Calculated properties

With DFT (r2SCAN), we obtain for V_Ge near the interface of a pseudomorphic Ge film on Si(001) (2.2 Å into Ge from interface 1, 4-fold Ge-coordinated site) (remark: one site in one model; shallow levels aren't counted) a stable defect charge at EF − EV = 0, with EV that of Ge of -1 e and an equilibrium charge state at EF = EC in Ge of -2 e.

With TASK, we obtain for an O vacancy near the HfO₂-on-Ge(001) interface after H addition to the defect (0.4 Å deep in a-HfO₂ from interface 1 (top (001) surface of Ge)) (remark: one site in one model; shallow levels aren't counted; the passivant doesn't stay bonded at the defect; includes a wider rearrangement of the stack) a stable defect charge at EF − EV = 0, with EV that of Ge of 3 e and an equilibrium charge state at EF = EC in Ge of -1 e.